Computed values

β-Si3N4(0001) bearing 6.0 NH2 groups and 6.0 NH groups per nm², reaction N-H* + Ru(EtCp)(dmpd) → N-Ru(EtCp)* + Hdmpd (first ligand exchange; dmpd = 2,4-dimethylpentadienyl), lateral cell area of 1.50 nm²; transition-state theory on HSE06-D3(BJ)//r2SCAN+rVV10 (remark: r2SCAN+rVV10 missed its lab check on barriers; the products lie above the transition state); log10 of the rate constant of crossing the barrier in s⁻¹ (from the adsorbed state, 100 °C): -12.0; log10 of the rate constant of crossing the barrier in s⁻¹ (from the adsorbed state, 200 °C): -6.8; log10 of the rate constant of crossing the barrier in s⁻¹ (from the adsorbed state, 300 °C): -3.3; log10 of the rate constant of crossing the barrier in s⁻¹ (from the adsorbed state, 400 °C): -0.9
otherwise clean silicon (001)-2×1 surface with one germanium atom just beneath the site, reaction SiH2* → SiH* + H* (decomposition of an adsorbed fragment; the group's H moves to a surface Si atom that is bonded to its site) bridging neighbouring atoms of two dimers in one row (Si and Si), lateral cell area of 2.36 nm²; transition-state theory on rev-vdW-DF2//r2SCAN+rVV10 (remark: r2SCAN+rVV10 missed its lab check on barriers; a state with two lone dangling bonds may have a lower, spin-polarized form); log10 of the rate constant of crossing the barrier in s⁻¹ (400 °C): 8.1; log10 of the rate constant of crossing the barrier in s⁻¹ (600 °C): 9.2; log10 of the rate constant of crossing the barrier in s⁻¹ (800 °C): 10.0; log10 of the rate constant of crossing the barrier in s⁻¹ (1000 °C): 10.5
α-cristobalite SiO2(101) with 4.9 single silanols per nm², reaction O-SiMe3* + GaMe3 → O-GaMe2* + SiMe4 (inhibitor's displacement; following O-H* + SiMe3(NMe2) → O-SiMe3* + HNMe2; the grafted Si is bonded to one O of the surface), 1.63 nm² cell; transition-state theory on ωB97M-V//r2SCAN+rVV10 (remark: not checked against measurements); log10 of the rate constant of crossing the barrier in s⁻¹ (from the adsorbed state, 100 °C): -23.3; log10 of the rate constant of crossing the barrier in s⁻¹ (from the adsorbed state, 200 °C): -15.8; log10 of the rate constant of crossing the barrier in s⁻¹ (from the adsorbed state, 300 °C): -11.0; log10 of the rate constant of crossing the barrier in s⁻¹ (from the adsorbed state, 400 °C): -7.6
Ti(0001) bearing 0.8 terrace Cl per nm², etch step *Ti + *Cl → TiCl(g) (the Ti is an adatom, and takes Cl from the terrace), A = 1.19 nm² per surface cell; transition-state theory on r2SCAN+rVV10 (remark: not checked against measurements; r2SCAN+rVV10's magnetism here may be an artefact; the products lie above the transition state; the saddle may be that of another motion); log10 of the rate constant of crossing the barrier in s⁻¹ (25 °C): 8.7; log10 of the rate constant of crossing the barrier in s⁻¹ (250 °C): 10.3; log10 of the rate constant of crossing the barrier in s⁻¹ (600 °C): 11.2
clean, fully strained Si0.5Ge0.5(001)-2×1, lattice-matched in plane to Si (strain −2.0%), reaction As (adatom) + Si (top layer) → As (top layer) + Si (adatom) (an adatom's exchange into the top layer), lateral cell area of 2.36 nm²; transition-state theory on RPBE//r2SCAN+rVV10 (remark: not checked against measurements; one random arrangement of the alloy); log10 of the rate constant of crossing the barrier in s⁻¹ (400 °C): 6.1; log10 of the rate constant of crossing the barrier in s⁻¹ (600 °C): 7.7; log10 of the rate constant of crossing the barrier in s⁻¹ (800 °C): 8.7; log10 of the rate constant of crossing the barrier in s⁻¹ (1000 °C): 9.4
otherwise clean Si(001)-2×1, reaction Cl* + H* → HCl(g) (recombinative desorption) at the two atoms of one dimer (Si-Cl and C-H), 2.36 nm² cell; transition-state theory on HSE06-D3(BJ)//r2SCAN+rVV10 (remark: r2SCAN+rVV10 missed its lab check on barriers; the products lie above the transition state); log10 of the rate constant of crossing the barrier in s⁻¹ (400 °C): -7.8; log10 of the rate constant of crossing the barrier in s⁻¹ (600 °C): -2.8; log10 of the rate constant of crossing the barrier in s⁻¹ (800 °C): 0.4; log10 of the rate constant of crossing the barrier in s⁻¹ (1000 °C): 2.5
hydrogen-terminated silicon (111) with one Si-H bond per top-layer atom, etch step (*Si)3SiH + I(g) → (*Si)3Si• + HI(g) (I• taking H), 1.15 nm² slab model; transition-state theory on HSE06-D3(BJ)//r2SCAN+rVV10 (remark: this method missed its lab check on barriers; semilocal DFT tends to lower or remove radicals' barriers; the products lie above the transition state; the saddle may be that of another motion); log10 of the rate constant of crossing the barrier in s⁻¹ (from the adsorbed state, 25 °C): 8.4; log10 of the rate constant of crossing the barrier in s⁻¹ (from the adsorbed state, 250 °C): 10.9; log10 of the rate constant of crossing the barrier in s⁻¹ (from the adsorbed state, 600 °C): 12.3
fluorinated α-Al2O3 (0001) surface with an F coverage of 10.2 nm⁻², ligand transfer F* + Si(CH3)4 → CH3* + SiF(CH3)3, which hands CH3 to a top Al atom (originally bonded to 2 O and 2 F), A = 1.37 nm² per surface cell; transition-state theory on r2SCAN+rVV10 (remark: this method missed its lab check on barriers; a higher saddle may lie on the way; the starting site has a lower form); log10 of the rate constant of crossing the barrier in s⁻¹ (from the adsorbed state, 150 °C): 0.3; log10 of the rate constant of crossing the barrier in s⁻¹ (from the adsorbed state, 250 °C): 2.6; log10 of the rate constant of crossing the barrier in s⁻¹ (from the adsorbed state, 350 °C): 4.1